DFT results

Crystal	Symmetry	Case	Theory	Remark	Result
IrRuSc2	No. 123	at the lattice parameters of Sc2RuNi	r2SCAN+rVV10	-	average vF 7.344 10⁵ m/s
Mg2ZnNi	P4/mmm	-	HSE06 hybrid DFT	doubtful	average vF 9.696 10⁵ m/s
Zr2C	No. 164	-	r2SCAN+SOC	doubtful	average vF 3.264 10⁵ m/s
Al	I4/mmm	-	HSE06 hybrid DFT	doubtful	average vF 17.87 10⁵ m/s
CuAg	No. 221	at the lattice parameters of PdCu	HSE06 hybrid DFT	doubtful	average vF 15.76 10⁵ m/s
RbAs	No. 63	-	TASK	doubtful: the k-mesh, or the interpolation on it, may be too coarse	average vF 3.826 10⁵ m/s
CsCl-type FeSi	-	-	DFT (PBEsol)	doubtful	average vF 1.666 10⁵ m/s
KAs	No. 63	-	TASK	doubtful	average vF 4.271 10⁵ m/s
MgNiY2	No. 123	at the lattice parameters of Y2NiZn	HSE06 hybrid DFT	doubtful	average vF 5.510 10⁵ m/s
Zn2Pt	No. 164	-	HISS	doubtful	average vF 11.05 10⁵ m/s
L12 Pt3Ag	Pm-3m	+1% uniaxial strain along [110]	optB86b-vdW	-	average vF 4.147 10⁵ m/s; total energy per atom referenced to zero strain 0.811 meV per atom; axial stress under uniaxial loading (tensile positive) 1.621 GPa
La2Sc	No. 139	-	vdW-DF3-opt2	doubtful	average vF 2.480 10⁵ m/s
PtB	No. 129	-	AM05	doubtful: the k-mesh, or the interpolation on it, may be too coarse	average vF 4.275 10⁵ m/s
BiPb2Sr	No. 123	-	r2SCAN meta-GGA	doubtful	average vF 6.352 10⁵ m/s
PtV	No. 221	-	BLYP	doubtful	average vF 2.928 10⁵ m/s; spin polarization near the Fermi level 54.85 %
ScMgGe2	No. 123	-	HSE06 hybrid DFT	doubtful	average vF 7.835 10⁵ m/s
GaCoBa2	No. 160	at the lattice parameters of Ba2PtGa	WC	doubtful	average vF 1.846 10⁵ m/s
HfTiRu2	Fm-3m	-	DFT (PBEsol)	doubtful	average vF 4.714 10⁵ m/s
Al2In	No. 166	-	HSE12s	doubtful	average vF 11.46 10⁵ m/s
CdCa2Sr	No. 99	-	HSEsol	doubtful	average vF 4.463 10⁵ m/s
PdRuAl2	No. 225	-	WC	doubtful	average vF 5.140 10⁵ m/s
PdTi3	No. 139	-	OFR2	-	average vF 1.901 10⁵ m/s
PtW	No. 51	-	r2SCAN meta-GGA	-	average vF 4.257 10⁵ m/s; Hill shear modulus 158.7 GPa; modulus of elasticity (Hill average) 409.0 GPa; polycrystalline Poisson's ratio ν (Hill average) 0.288; isotropic aggregate VP 5.097 km/s; transverse elastic wave velocity in the polycrystal 2.779 km/s
AlCuPtNi	No. 47	-	OFR2	doubtful	average vF 4.302 10⁵ m/s